{"compound": "oxygen vacancy in amorphous indium–gallium–zinc oxide (In:Ga:Zn atomic ratio 1:3:6)", "system": "structure 8, 154 atoms per cell", "method": "DD-PBE0 + transition-state theory with r²SCAN prefactors", "remark": "a learned potential made the glass; not checked against measurements", "log10 of the diffusivity's Arrhenius prefactor in cm²/s (charge +2, 100 to 400 °C)": -1.1}